- LiCuO<sub>2</sub> in #12, wavelength: 589: HSE06 with independent particles, at 589 nm index of refraction at λ = 589 nm (HSE06, if hν is below the direct bandgap) 2.55, refractive-index anisotropy Δn at 589 nm from the HSE06 electronic structure (when below the direct energy gap) 1.296
- chalcopyrite BeSiN<sub>2</sub>, wavelength: 589: HSE06 with independent particles, at 589 nm index of refraction at λ = 589 nm (HSE06, if hν is below the direct bandgap) 2.03, refractive-index anisotropy Δn at 589 nm from the HSE06 electronic structure (when below the direct energy gap) 0.001